compound & space group & system & theory & result \\
\hline
Ba3Sr5Ti8O24 & P4/mmm & +3% biaxial strain in the (110) plane & BLYP & calculated smallest direct gap 1.845 eV \\
monoclinic SnPdSe$_4$ & P2$_1$/c, monoclinic & - & r²SCAN+rVV10 & bulk modulus 58 GPa \\
hexagonal Hg$_2$U & P6/mmm, hexagonal & - & DFT (LDA) & electronic density of states near the Fermi level (within about 0.2 eV) 1.771 states/eV per atom; mean Fermi speed 1.776 10⁵ m/s; spin polarization P close to the Fermi level 60.60 %; largest atomic spin magnetic moment 2.406 μ_B \\
rhombohedral CTe$_2$ & R$\bar{3}$c, rhombohedral & under 1 GPa & rVV10 & calculated smallest direct gap 0.741 eV \\
monoclinic Li$_2$UBa$_2$S$_5$ & C2/m, monoclinic & - & DFT-PBEsol & net magnetization 0.2 μB per atom \\
trigonal SnHf$_2$S$_6$ & P$\bar{3}$m1, trigonal & - & DFT-HSE06 & calculated electronic band gap 1.9 eV \\
LaScAg2Cd2P4 & P3m1 & - & DFT-PBEsol & m$_e$* 0.42 m₀ \\
hexagonal Cu$_2$Cd$_2$PAs & P$\bar{6}$m2, hexagonal & - & DFT-r2SCAN & formation enthalpy 0.0 eV/atom \\